First-principles data

SevenNet-0 (machine-learned potential) run on 2H-WSe2 [P63/mmc], Fe substituting for W, 1 in 8 (remark: doubtful: it includes the strain energy of another functional's geometry) finished: energy of substitution = 1.56 eV
r2SCAN meta-GGA run on tetragonal Ta2Se [P4/nmm, #129], substitutional N on the Se site, 1/8 substitution (remark: doubtful: it includes the strain energy of another functional's geometry) finished: energy of substitution = -0.14 eV
DFT-LDA run on monoclinic CdGePAs [Cc, #9], substitutional Si on the P site, 1/8 substitution (remark: doubtful: it includes the strain energy of another functional's geometry) finished: energy of substitution = 1.29 eV
HSE06 hybrid DFT run on trigonal TaSi2 (tantalum disilicide) [P3_212, #153], substitutional Pd on the Si site, 1/18 substitution (remark: doubtful: it includes the strain energy of another functional's geometry) finished: energy of substitution = 0.79 eV
PET-OMat-S+D3(BJ) (machine-learned potential) run on orthorhombic ZrTeS4 [Pmn2_1, #31], substitutional P on the S site (site 1 of 4), 1/16 substitution finished: energy of substitution = 2.15 eV
r2SCAN+rVV10 run on chalcopyrite cadmium silicon phosphide, substitutional Ni on the Cd site, 1/10 substitution finished: energy of substitution = 0.94 eV
DFT (PBEsol) run on monoclinic Sn3Ge7Si2 [Cm, #8], substitutional As on the Ge site (site 3 of 7), 1/21 substitution finished: energy of substitution = 0.39 eV
DFT-LDA run on orthorhombic Pb3SnS2Se2 [Pmm2, #25], substitutional As on the Se site (next to 6 Pb), 1/8 substitution finished: energy of substitution = 1.29 eV
DFT (PBEsol) run on monoclinic Hf2TiPd4As4 [Pm, #6], substitutional Te on the As site (next to 2 Hf, 4 Pd and 1 Ti), 1/16 substitution finished: energy of substitution = 0.41 eV
r2SCAN meta-GGA run on AgIn4AlTe8 [P-42m], Sb substituting for Te (next to 1 Ag and 2 In), 1 in 16 finished: energy of substitution = 1.17 eV
DFT (PBEsol) run on monoclinic RuSeTe [P2_1/c, #14], substitutional P on the Te site, 1/8 substitution finished: energy of substitution = 0.39 eV
SOGGA run on tetragonal AgInTe2 (silver indium telluride) [I-42d, #122], substitutional Lu on the In site, 1/8 substitution finished: energy of substitution = -1.41 eV
r2SCAN meta-GGA run on tetragonal VW2B2 [P4/mbm, #127], substitutional C on the B site, 1/12 substitution finished: energy of substitution = 2.09 eV
vdW-DF-cx run on trigonal ZrSnS2Se2 [P-3m1, #164], substitutional Sb on the Sn site, 1/4 substitution (remark: doubtful: it includes the strain energy of another functional's geometry) finished: energy of substitution = 1.02 eV
AM05 run on tetragonal Ag2CuSnS4 [I-4, #82], substitutional In on the Sn site, 1/4 substitution (remark: doubtful: it includes the strain energy of another functional's geometry) finished: energy of substitution = 0.21 eV
r2SCAN meta-GGA run on monoclinic NbCo5 [C2/c, #15], substitutional Ru on the Co site (next to 10 Co and 2 Nb), 1/30 substitution (remark: doubtful) finished: energy of substitution = -0.04 eV
r2SCAN meta-GGA run on CaSn2 [R-3m], In substituting for Sn (6-fold site), 1 in 16 finished: energy of substitution = -0.16 eV
r2SCAN+rVV10 run on scheelite-type barium tungstate [I4_1/a, #88], substitutional Fe on the W site, 1/4 substitution (remark: doubtful: it includes the strain energy of another functional's geometry) finished: energy of substitution = 6.21 eV
HSE06 hybrid DFT run on hexagonal Sc5Ge3 [P6_3/mcm, #193], substitutional Na on the Ge site, 1/12 substitution finished: energy of substitution = 4.79 eV
r2SCAN+rVV10 run on Lu2Si2O7 [C2/m], Ni substituting for Si, 1 in 6 (remark: doubtful: it includes the strain energy of another functional's geometry) finished: energy of substitution = 8.97 eV
DFT (PBEsol) run on orthorhombic Ti3NbGe8 [C222, #21], substitutional vanadium on the Nb site, 1/4 substitution finished: energy of substitution = 0.61 eV
DFT (PBEsol) run on orthorhombic Ba2Mg4In3Ga [C222, #21], substitutional Ag on the In site (5-fold site), 1/9 substitution finished: energy of substitution = 0.30 eV
r2SCAN+D3(BJ) run on orthorhombic Ca3MgO4 [Pmmm, #47], substitutional Zn on the Mg site, 1/4 substitution finished: energy of substitution = 2.68 eV
DFT (PBEsol) run on orthorhombic LaCuHf2N4 [Cmcm, #63], substitutional P on the N site (next to 4 Hf), 1/16 substitution (remark: doubtful: two programs disagree under PBEsol) finished: energy of substitution = 1.87 eV
DFT (PBEsol) run on tetragonal GeSe2 (germanium diselenide) [I-42d, #122], substitutional Pd on the Ge site, 1/16 substitution finished: energy of substitution = 1.82 eV
DFT (PBEsol) run on orthorhombic Ta2Ge [Pnma, #62], substitutional Si on the Ge site, 1/8 substitution finished: energy of substitution = -0.59 eV
DFT (PBEsol) run on Ta2VO6 [P42/mnm], Li substituting for Ta, 1 in 8 (remark: not the ground state) finished: energy of substitution = 0.33 eV
MACE-MPA-0 (machine-learned potential) run on monoclinic Sn3Ge3Si2 [Pm, #6], substitutional As on the Sn site (next to 2 Ge, 1 Si and 1 Sn), 1/12 substitution finished: energy of substitution = -0.12 eV
HSE06 hybrid DFT run on tetragonal In3PAsSb [P-4m2, #115], substitutional Ge on the In site (next to 2 As and 2 P), 1/12 substitution (remark: doubtful: it includes the strain energy of another functional's geometry) finished: energy of substitution = 1.46 eV
DFT (PBEsol) run on In2Al3P5 [C2], Ge substituting for In, 1 in 6 finished: energy of substitution = 1.26 eV
mBEEF run on orthorhombic Ba2AgO3 [Immm, #71], substitutional Na on the Ag site, 1/5 substitution (remark: doubtful: it includes the strain energy of another functional's geometry) finished: energy of substitution = -1.57 eV
r2SCAN+SOC run on CdHg3Se4 [I-42m], Zn substituting for Cd, 1 in 4 (remark: doubtful: it includes the strain energy of another functional's geometry) finished: energy of substitution = -0.08 eV